third transition state in the aqueous cleavage of the Si-Si bond of Si(SiH3)2(OH)-SiH3 (a cluster model of silicon) by OH⁻, 3 further explicit waters, etchant at 1 mol/L, associative path; at this point: H transfer by ωB97M-V/SMD//B3LYP-D4 -> intrinsic atomic orbital partial charge on the central silicon atom 1.07 e, q_IAO(leaving Si) -0.03 e
the second intermediate in the aqueous cleavage of the Si-Si bond of SiH(OH)2-SiH3 (a cluster model of silicon) by OH⁻, 3 further explicit waters, etchant at 1 mol/L, associative path; at this point: with the bond broken and a new group on the center by ωB97M-V/SMD//B3LYP-D4 -> intrinsic atomic orbital partial charge on the central silicon atom 1.66 e, q_IAO(leaving Si) -0.27 e
the second intermediate in the aqueous cleavage of the Si-Si bond of Si(OSiH3)2(SiH3)-SiH3 (a cluster model of silicon under its native oxide) by F⁻, 3 further explicit waters, etchant at 1 mol/L, associative path; at this point: with the bond broken and a new group on the center by ωB97M-V/SMD//B3LYP-D4 -> intrinsic atomic orbital partial charge on the central silicon atom 1.56 e, q_IAO(leaving Si) -0.27 e, Wiberg bond order of the new Si–F bond 0.61
second transition state in the aqueous cleavage of the Si-Si bond of SiF2-Si on an edge of a ten-atom cage cut from silicon and capped with H, as on a (100) face (a cluster model of silicon) by HF, 3 further explicit waters, etchant at 1 mol/L, associative path; at this point: Si-Si breaks and 2 H transfers by ωB97M-V/SMD//B3LYP-D4 -> intrinsic atomic orbital partial charge on the central silicon atom 1.69 e, q_IAO(leaving Si) -0.40 e
the intermediate in the aqueous cleavage of the Si-Ge bond of SiH2(GeH3)-GeH3 (a cluster model of SiGe) by H3PO4, 3 further explicit waters, etchant at 1 mol/L, direct path with no adduct; at this point: with the bond broken and a new group on the center by ωB97M-V/SMD//B3LYP-D4 -> intrinsic atomic orbital partial charge on the central silicon atom 0.87 e, q_IAO(leaving Ge) -0.28 e, Wiberg bond order of the new Si–O bond 0.65
fourth transition state in the aqueous cleavage of the Si-Sn bond of SiF3-SnH3 (a cluster model of SiGeSn) by water, 3 further explicit waters, in pure water, associative path; at this point: H transfer by ωB97M-V/SMD//B3LYP-D4 -> intrinsic atomic orbital partial charge on the central silicon atom 2.13 e, q_IAO(leaving Sn) 0.08 e
the third transition state in the aqueous cleavage of the Si-Si bond of Si(OH)-Si under the dimer of a nine-atom cage cut from Si(100) and capped with H (a cluster model of silicon) by F⁻, 3 further explicit waters, etchant at 1 mol/L, associative path; at this point: H transfer by ωB97M-V/SMD//B3LYP-D4 -> intrinsic atomic orbital partial charge on the central silicon atom 1.16 e, q_IAO(leaving Si) -0.14 e
intermediate in the aqueous cleavage of the Si-Si bond of SiH3-SiH3 (a cluster model of silicon) by NH3, 3 further explicit waters, etchant at 1 mol/L, direct path with no adduct; at this point: with the bond broken and a new group on the center by ωB97M-V/SMD//B3LYP-D4 -> intrinsic atomic orbital partial charge on the central silicon atom 0.94 e, q_IAO(leaving Si) -0.29 e, Wiberg bond order of the new Si–N bond 0.67